r2SCAN+rVV10//rev-vdW-DF2 run on adsorbed SiH₂Cl on tetragonal WSi₂(112) (Si termination, 12.9 O/nm² preadsorbed), 1.24 nm² cell (remark: the same calculation in rev-vdW-DF2 missed its lab check on clean surfaces; the surface itself rearranges; may include a further rebuilding of the surface) finished: formation energy E_f with respect to gaseous SiH₄, HCl and H₂ = -0.99 eV, adsorption energy relative to that on the clean surface (positive = destabilized) = 0.82 eV
optB88-vdW//rev-vdW-DF2 run on AlH(CH₃) on Al-terminated Al₃Ti(110) with a preadsorbed N(CH₃)₂ density of 3.6 × 10¹⁴ cm⁻², 1.4 nm² cell (remark: the same calculation in rev-vdW-DF2 missed its lab check on clean surfaces; the layer rearranges into a higher form than its reference, and a lower one may exist) finished: formation energy from bulk Al and gaseous CH₄ = -0.38 eV, adsorption energy relative to that on the clean surface (positive = destabilized) = -0.11 eV
r2SCAN+rVV10//rev-vdW-DF2 run on CH₂OH adsorbed on the Rh(211) surface precovered with 9.4 × 10^14 CO/cm², 1.07 nm² cell (remark: the same calculation in rev-vdW-DF2 missed its lab check on clean surfaces; the slab's lower magnetic state isn't used) finished: formation energy E_f with respect to gaseous CH₄, H₂O and H₂ = 1.32 eV, adsorption energy relative to that on the clean surface (positive = destabilized) = 0.79 eV
RPBE//rev-vdW-DF2 run on Al(CH3)2ClI adsorbed on Al-terminated D023-ZrAl3(110) (remark: the same calculation in rev-vdW-DF2 missed its lab check) finished: formation energy referenced to solid Al and gas-phase CH₄, HCl, HI and H₂ = -1.65 eV
r2SCAN+rVV10//rev-vdW-DF2 run on OH adsorbed on the Ir(211) surface precovered with 9.1 × 10^14 CO/cm², 1.09 nm² cell (remark: the same calculation in rev-vdW-DF2 missed its lab check on clean surfaces) finished: formation energy referenced to gas-phase H₂O and H₂ = 0.29 eV, adsorption energy relative to that on the clean surface (positive = destabilized) = 1.12 eV
rev-vdW-DF2 run on Ni on NiSi₂(111), Si-terminated and precovered with 15.6 Ni adatoms/nm², 1.15 nm² cell (remark: this method missed its lab check on clean surfaces) finished: formation energy relative to Ni(s) = 0.65 eV, adsorption energy relative to that on the clean surface (positive = destabilized) = 0.93 eV
RPBE//rev-vdW-DF2 run on SiCl adsorbed on Si-terminated Mo3Si(110) precovered with 14.8 F per nm², 1.35 nm² cell (remark: the same calculation in rev-vdW-DF2 missed its lab check on clean surfaces; the surface itself rearranges; the layer rearranges into a higher form than its reference, and a lower one may exist; the layer has a lower arrangement that the search missed; may include a further rebuilding of the surface) finished: formation energy E_f with respect to gaseous SiH₄, HCl and H₂ = -0.02 eV
rev-vdW-DF2 run on SiHCl2 adsorbed on Ru/Si-terminated CsCl-type RuSi(110) precovered with 3.1 PF3 per nm², 0.97 nm² cell (remark: this method missed its lab check on clean surfaces) finished: formation energy E_f with respect to gaseous HCl, SiH₄ and H₂ = -2.83 eV, adsorption energy relative to that on the clean surface (positive = destabilized) = 0.28 eV
HISS run on interstitial O close to the a-Al₂O₃/(2̄01)-oriented β-Ga₂O₃ interface, 3.1 Å into the amorphous Al2O3 from interface 1, bonded to 2 Al + 1 O at charge +2, bonded to 3 Al at charge -2, Fermi level at the VBM of β-Ga2O3, against O2 molecules (remark: one site in one model; its depth differs with its charge; not checked against measurements) finished: E_form(q = +2) = -3.08 eV, E_form(q = +1) = -1.50 eV, E_form(q = -1) = 5.35 eV
DD-PBE0 run on interstitial O₂ in amorphous Ga-Zn-O (Ga:Zn = 2:1), mean over sites beside voids, Fermi level at the conduction band minimum, against O2 gas (remark: a learned potential made the glass; not checked against measurements, and a related check on crystals missed; without dispersion) finished: E_form, charge state 0 = 0.70 eV, E_form, charge state -1 = -0.85 eV, E_form, charge state -2 = -2.26 eV
optB88-vdW//rev-vdW-DF2 run on SiH2I adsorbed on Si-terminated NbSi2(10-12) precovered with 6.5 Br per nm², 1.53 nm² cell (remark: the same calculation in rev-vdW-DF2 missed its lab check on clean surfaces; the surface itself rearranges; the layer rearranges into a higher form than its reference, and a lower one may exist) finished: formation energy E_f with respect to gaseous SiH₄, HI and H₂ = -0.73 eV
rev-vdW-DF2 run on Al(CH3)Cp adsorbed on Al/Ru-terminated RuAl(110) (remark: this method missed its lab check; an adsorbate's ring lies on the surface, and has nearly left its metal; some starts fell apart, so it may be short-lived) finished: ΔEf (vs. Al(s), CH₄(g), H₂(g)) = 3.67 eV
RPBE//rev-vdW-DF2 run on Ta(N(CH3)2) adsorbed on Al-terminated Al3Ta(110) precovered with 17.2 Al per nm², 1.4 nm² cell (remark: the same calculation in rev-vdW-DF2 missed its lab check on clean surfaces; the surface itself rearranges; an adsorbed state may be short-lived) finished: energy of formation from Ta(s), CH₄(g), NH₃(g) and H₂(g) = 2.79 eV, adsorption energy relative to that on the clean surface (positive = destabilized) = -0.13 eV
RPBE//rev-vdW-DF2 run on Pt(CH₂CCH₂) on Pt(111) (remark: the same calculation in rev-vdW-DF2 missed its lab check) finished: ΔEf (vs. Pt(s), CH₄(g), H₂(g)) = 4.19 eV
r2SCAN+rVV10//rev-vdW-DF2 run on CH₃CH₂O on Cl-precovered Mo(110) (8.9 Cl/nm²), 1.12 nm² cell (remark: the same calculation in rev-vdW-DF2 missed its lab check on clean surfaces; the layer rearranges into a higher form than its reference, and a lower one may exist) finished: formation energy E_f with respect to gaseous CH₄, H₂O and H₂ = 0.98 eV, adsorption energy relative to that on the clean surface (positive = destabilized) = 1.12 eV
r2SCAN+rVV10//rev-vdW-DF2 run on Al(CH3CH(CH2)CH3)(acac) adsorbed on Al-terminated NiAl(100), acac: acetylacetonate (remark: the same calculation in rev-vdW-DF2 missed its lab check) finished: energy of formation from Al(s), CH₄(g), H₂O(g) and H₂(g) = 3.57 eV